Simulation summary

compound  space group  case  functional  remark  work function [eV]
PdBaAs  P6̄m2  (112̄0) slab, 8.6 Å thick  PBEsol+SOC  -  3.35
Zn₂ZrSc  P4/mmm  (110) slab, 6.9 Å thick  r2SCAN+SOC  -  3.88
SnAs  -  slab cut parallel to the (110) plane, with a thickness of about 12 Å  WC  -  4.52
BaPdZn2  Cmcm  (110) surface, 11.8 Å film  DFT (PBEsol)  -  3.69
CuTiHf  P4/nmm  (100) slab, 7.6 Å thick  HSEsol  -  3.42
Ga₂AuBa  -  slab cut parallel to the (112̄0) plane, ~9 Å thick, indexed on the ordered crystal's axes, outermost Ga replaced by Cd  DFT-LDA  -  3.18
PuRu  Pm-3m  (110) surface, 11.7 Å film  DFT-LDA  doubtful  3.40
Al₄RuMo  Cmmm  (010) slab, 16.9 Å thick  WC  -  3.84
Ga₂BaGe₂  P3̄m1  (101̄1) slab, 10.0 Å thick  DFT (PBEsol)  doubtful  3.46
Cd₂Ba  Imma  (110) slab, 8.8 Å thick  DFT (r2SCAN)  -  2.80
IrCo7Ni2  C2/m  (100) surface, 18.7 Å film  DFT (r2SCAN)  -  4.46
InAg  P2₁/m  (100) slab, 6.5 Å thick  DFT-LDA  -  4.14
GaZnRhIr  F4̄3m  (110) slab, 8.5 Å thick  HSE12  -  4.77
Zr6GeSb2  P-62m  (10-10) surface, 6.5 Å film  hybrid DFT (HSE06)  -  3.68
PtCo₂Mo  -  slab cut parallel to the (100) plane, approx. thickness 7 Å, Ir instead of the outermost Co  DFT-LDA  -  5.20
Sc₅Sb₄Se  Immm  (100) slab, 8.1 Å thick  DFT (PBEsol)  -  4.01